At the revPBE+D3(BJ) level, Cu2InGaO4 [P-3m1] (remark: doubtful: the gap is so narrow that the bands may be inverted) shows a hole mass (harmonic mean over directions) of 3.570 m_e.
At the DFT (PBEsol) level, the (001) surface of SnOS [P213] (11.5 Å film) shows a mean distance to the nearest neighbour of 2.167 Å, a distance between the film's outermost nuclei of 10.95 Å and a shortest distance between two atoms of 1.969 Å.
According to WC, a (110)-oriented Co3Al4 surface [C2/m] (10.9 Å film) has a work function of 4.36 eV.
At the r2SCAN meta-GGA level, SnGeO4 [Pmn21] (remark: doubtful: it includes the strain energy of another functional's geometry) shows an energy of formation of -1.83 eV/atom.